DFT results

[HSE06] Bi2TeO6 [Cmce], +2% [010] uniaxial strain: calculated band gap = 2.80 eV
[HSE06] Co5PdGe3 [Amm2]: calculated band gap = 0.00 eV